Calculated properties

| compound | case | method | remark | result |
|---|---|---|---|---|
| amorphous ternary oxide containing gallium and zinc in a mole ratio of 5 to 1 | Ga atom (bonded to 6 O; 3.66 Å from the defect) at an O vacancy with one H 2.8 Å away (charge -1; as H on metal; the missing O was bonded to 3 Ga; the metals nearest to the vacant site are Ga at 1.5 Å, Ga at 1.6 Å, Ga at 2.3 Å, Ga at 2.9 Å and Ga at 3.1 Å) | LAK on r²SCAN geometries | such values missed their lab check; a learned potential made the glass; metals trap two of the electrons | ⁷¹Ga quadrupolar coupling constant C_Q -21.4 MHz |
| amorphous In-Ga oxide (In:Ga = 1:5) | Ga atom (bonded to 5 O; 2.63 Å from the defect) at an O vacancy holding one H (charge -1; as H on metal; the missing O was bonded to 1 In and 2 Ga; nearest metals Ga at 1.6 Å, In at 1.7 Å, Ga at 2.2 Å, Ga at 3.3 Å and In at 3.4 Å) | LAK on r²SCAN geometries | such values missed their lab check; a learned potential made the glass; metals trap two of the electrons, and in HSE06 such forms are almost never as stable as charge +1; includes a lasting rearrangement of the glass | ⁷¹Ga quadrupolar coupling constant C_Q 15.8 MHz |
| amorphous ternary oxide containing gallium and zinc in a mole ratio of 1 to 1 | Ga atom (with a share of the trapped electrons; neighbours O at 1.83, 1.91 and 1.97 Å; nearest metal Zn at 2.34 Å; 4.07 Å from the defect) at interstitial H (charge -1; as a hydroxyl; nearest metals Zn at 2.2 Å, Zn at 2.3 Å, Zn at 2.4 Å, Zn at 2.5 Å and Zn at 2.8 Å) | LAK on r²SCAN geometries | such values missed their lab check; a learned potential made the glass; metals trap two of the electrons; includes a lasting rearrangement of the glass; the sign means little, as η is near 1 | ⁷¹Ga quadrupolar coupling constant C_Q -31.0 MHz; EFG tensor asymmetry 0.94 |
| non-crystalline In–Ga–Zn oxide with [In]:[Ga]:[Zn] = 1:2:1 | Ga atom (bonded to 5 O; 3.97 Å from the defect) at an O vacancy (charge 0; the missing O was bonded to 1 In and 2 Ga; nearest metals Ga at 1.5 Å, Ga at 1.6 Å, In at 2.3 Å, Zn at 2.9 Å and Zn at 2.9 Å) | r2SCAN | such values missed their lab check; a learned potential made the glass | ⁷¹Ga quadrupolar coupling constant C_Q 10.6 MHz; EFG tensor asymmetry 0.41 |
| a-Ga$_{2}$O$_{3}$ | Ga atom (bonded to 4 O at 1.78 to 1.89 Å), melt-quench model no. 5, without defects | HSE06 on r²SCAN geometries | such values missed their lab check; a learned potential made the glass | ⁷¹Ga quadrupolar coupling constant C_Q -23.0 MHz |
| non-crystalline In–Ga–Zn oxide with [In]:[Ga]:[Zn] = 3:2:1 | Ga atom (bonded to 4 O; 3.26 Å from the defect) at an O vacancy holding one H (charge +1; as H on metal; the missing O was bonded to 2 In, 1 Ga and 1 Zn; nearest metals Ga at 1.8 Å, Zn at 2.1 Å, In at 2.2 Å, In at 2.5 Å and In at 3.4 Å) | HSE06 on r²SCAN geometries | such values missed their lab check; a learned potential made the glass | ⁷¹Ga quadrupolar coupling constant C_Q 9.5 MHz |
| amorphous ternary oxide containing indium and gallium in a mole ratio of 1 to 2 | Ga atom (bonded to 4 O; to 5 O without the defect; 2.30 Å from the defect) at an O vacancy with one H 4.3 Å away (charge +1; as H on metal; the missing O was bonded to 1 In and 2 Ga; the metals nearest to the vacant site are Ga at 1.9 Å, In at 2.0 Å, Ga at 2.3 Å, In at 2.9 Å and Ga at 3.5 Å) | HSE06 on r²SCAN geometries | such values missed their lab check; a learned potential made the glass | ⁷¹Ga quadrupolar coupling constant C_Q 30.5 MHz |
| amorphous In-Ga-Zn oxide (In:Ga:Zn = 2:3:1) | Ga atom (bonded to 4 O; 2.99 Å from the defect) at an O vacancy holding one H (charge -1; as H on metal; the missing O was bonded to 3 In; nearest metals In at 1.8 Å, In at 2.3 Å, In at 2.5 Å, Zn at 2.9 Å and Ga at 3.0 Å) | r2SCAN | such values missed their lab check; a learned potential made the glass; metals trap two of the electrons, and in HSE06 such forms are almost never as stable as charge +1 | ⁷¹Ga quadrupolar coupling constant C_Q 17.9 MHz; EFG tensor asymmetry 0.63 |
| amorphous ternary oxide containing gallium and zinc in a mole ratio of 2 to 1 | Ga atom (neighbours O at 1.84, 1.85 and 1.88 Å; H at 1.54 Å; nearest metal Zn at 3.11 Å; 1.54 Å from the defect) at interstitial H (charge -1; as H on metal; nearest metals Ga at 1.5 Å, Ga at 2.6 Å, Ga at 2.8 Å, Ga at 3.1 Å and Zn at 3.1 Å) | r2SCAN | such values missed their lab check; a learned potential made the glass; usually not the lowest form at this charge; includes a lasting rearrangement of the glass | ⁷¹Ga quadrupolar coupling constant C_Q -22.3 MHz; EFG tensor asymmetry 0.20 |
| non-crystalline In–Ga–Zn oxide with [In]:[Ga]:[Zn] = 1:4:1 | Ga atom (bonded to 4 O at 1.83 to 1.93 Å), melt-quench model no. 4, without defects | HSE06 on r²SCAN geometries | such values missed their lab check; a learned potential made the glass | ⁷¹Ga quadrupolar coupling constant C_Q 18.6 MHz |
| amorphous ternary oxide containing indium and gallium in a mole ratio of 2 to 1 | Ga atom (bonded to 4 O; 3.96 Å from the defect) at an O vacancy (charge 0; the missing O was bonded to 4 In; nearest metals In at 1.8 Å, In at 1.9 Å, In at 2.4 Å, In at 2.5 Å and Ga at 3.5 Å) | r2SCAN | such values missed their lab check; a learned potential made the glass | ⁷¹Ga quadrupolar coupling constant C_Q -24.3 MHz; EFG tensor asymmetry 0.58 |
| amorphous In-Ga-Zn oxide (In:Ga:Zn = 2:1:2) | Ga atom (with a share of the trapped electrons; neighbours O at 1.86, 1.95 and 1.98 Å; nearest metal In at 2.62 Å; 1.84 Å from the defect) at an O vacancy holding one H (charge -1; as H on metal; the missing O was bonded to 3 In and 1 Ga; nearest metals Ga at 1.8 Å, In at 2.2 Å, In at 2.4 Å, In at 2.5 Å and Ga at 3.4 Å) | HSE06 on r²SCAN geometries | such values missed their lab check; a learned potential made the glass; it may ionize in a larger cell; metals trap two of the electrons, and in HSE06 such forms are almost never as stable as charge +1 | ⁷¹Ga quadrupolar coupling constant C_Q -26.9 MHz; EFG tensor asymmetry 0.38 |
| non-crystalline In–Ga–Zn oxide with [In]:[Ga]:[Zn] = 3:1:2 | Ga atom (neighbours O at 1.82, 1.87, 1.88, 1.93 and 2.21 Å; nearest metal Ga at 2.97 Å; 2.5 Å from the defect) at interstitial H (charge +1; as a hydroxyl; nearest metals In at 2.5 Å, Ga at 2.5 Å, In at 2.6 Å, In at 2.7 Å and Zn at 2.8 Å) | HSE06 on r²SCAN geometries | such values missed their lab check; a learned potential made the glass | ⁷¹Ga quadrupolar coupling constant C_Q 19.1 MHz; EFG tensor asymmetry 0.13 |
| amorphous In-Ga oxide (In:Ga = 1:1) | Ga atom (bonded to 4 O; 2.91 Å from the defect) at an O vacancy with one H 2.1 Å away (charge -1; as H on metal; the missing O was bonded to 2 In and 1 Ga; the metals nearest to the vacant site are Ga at 1.6 Å, In at 2.0 Å, In at 2.2 Å, In at 3.7 Å and Ga at 3.7 Å) | r2SCAN | such values missed their lab check; a learned potential made the glass; it may ionize in a larger cell; metals trap two of the electrons, and in HSE06 such forms are almost never as stable as charge +1 | ⁷¹Ga quadrupolar coupling constant C_Q 19.1 MHz; EFG tensor asymmetry 0.34 |
| amorphous ternary oxide containing indium and gallium in a mole ratio of 3 to 1 | Ga atom (bonded to 5 O; 3.73 Å from the defect) at an O vacancy holding two H (charge 0; as two H on metals; the missing O was bonded to 3 In and 1 Ga; nearest metals Ga at 2.1 Å, In at 2.2 Å, In at 2.2 Å, In at 2.3 Å and In at 3.6 Å) | LAK on r²SCAN geometries | such values missed their lab check; a learned potential made the glass | ⁷¹Ga quadrupolar coupling constant C_Q -13.4 MHz |
| amorphous Ga-Zn oxide (Ga:Zn = 1:2) | Ga atom (bonded to 4 O; 3.05 Å from the defect) at an O vacancy (charge +2; the missing O was bonded to 1 Ga and 3 Zn; nearest metals Zn at 2.5 Å, Zn at 2.7 Å, Zn at 2.8 Å, Zn at 2.9 Å and Ga at 3.0 Å) | HSE06 on r²SCAN geometries | such values missed their lab check; a learned potential made the glass; includes a lasting rearrangement of the glass | ⁷¹Ga quadrupolar coupling constant C_Q 18.7 MHz |
| low-density non-crystalline InGaZnO$_{4}$ (mass density 5.24 g/cm³) | Ga atom (bonded to 4 O; 3.56 Å from the defect) at an O vacancy with one H 2.4 Å away (charge -1; as H on metal; the missing O was bonded to 1 Ga and 2 Zn; the metals nearest to the vacant site are Zn at 1.5 Å, Ga at 1.6 Å, Zn at 1.6 Å, Zn at 3.5 Å and Ga at 3.6 Å) | HSE06 on r²SCAN geometries | such values missed their lab check; a learned potential made the glass; metals trap two of the electrons, and in HSE06 such forms are almost never as stable as charge +1 | ⁷¹Ga quadrupolar coupling constant C_Q 20.7 MHz |
| non-crystalline In–Ga–Zn oxide with [In]:[Ga]:[Zn] = 1:1:2 | Ga atom (with a share of the trapped electrons; neighbours O at 1.94, 1.98 and 2.00 Å; nearest metal Zn at 2.49 Å; 4.29 Å from the defect) at interstitial H (charge -1; as a hydroxyl; nearest metals Zn at 2.4 Å, Zn at 2.5 Å, Zn at 2.6 Å, Zn at 2.7 Å and In at 2.8 Å) | LAK on r²SCAN geometries | such values missed their lab check; a learned potential made the glass; it may ionize in a larger cell; metals trap two of the electrons, and in HSE06 such forms are almost never as stable as charge +1 | ⁷¹Ga quadrupolar coupling constant C_Q -25.1 MHz; EFG tensor asymmetry 0.07 |